r2SCAN meta-GGA gives ZnGa2SeS3 (space group Cm) a lattice parameter along the a axis of 7.397 Å, a unit-cell parameter b of 7.482 Å, a unit-cell edge length c of 6.555 Å, a mass density of 4.172 g cm⁻³, a mean NN distance of 2.317 Å and a β angle of the conventional unit cell of 123.5 degrees.
TM predicts that orthorhombic Zn₂BeS₃ (space group #44) (under an applied pressure of 6 GPa) has a computed minimum direct band gap of 3.109 eV.
DFT (PBEsol) predicts that CrVO4-type aluminum orthophosphate has a softest optical mode frequency at q = 0 (negative if unstable) of 220.4 cm⁻¹, an average lattice thermal conductivity at 300 K of 17.43 W/(m·K) and a direction-averaged lattice contribution to the thermal conductivity at 300 K with every element isotopically pure of 17.45 W/(m·K).
r2SCAN meta-GGA predicts that cubic TaZr₃C (space group #221) (remark: without LO-TO splitting) has a maximum zone-center phonon frequency (no LO-TO splitting) of 513 cm⁻¹.
HSE06 hybrid DFT predicts that monoclinic Y₂CaS₃O (space group #8) has a computed minimum direct band gap of 3.589 eV, a mh* (harmonic average over directions) of 0.979 m0, a Voigt–Reuss–Hill shear modulus of 38.24 GPa, a VRH Young's modulus of 95.12 GPa, a Hill-averaged Poisson ratio of 0.244 and a longitudinal wave speed cL in a polycrystal of 5.739 km/s.
PBEsol+D3(BJ) predicts that HgGa4As4Se (space group R3m) (remark: doubtful: it includes the strain energy of another functional's geometry) has a ΔEf of -0.23 eV/atom.
r2SCAN meta-GGA predicts that trigonal HgSnS₂ (space group #156) has a cell volume per atom of 27.8 Å3/atom.
PET-MAD-S 1.6 (machine-learned potential) predicts that In4Ga2P3As3 (space group Pmm2) has a Voigt–Reuss–Hill shear modulus of 33.01 GPa, a VRH Young's modulus of 84.30 GPa, a Hill-averaged Poisson ratio of 0.277, a Vickers hardness HV from an empirical formula of 4.985 GPa, a longitudinal wave speed cL in a polycrystal of 4.602 km/s and an aggregate shear-wave velocity VS of 2.557 km/s.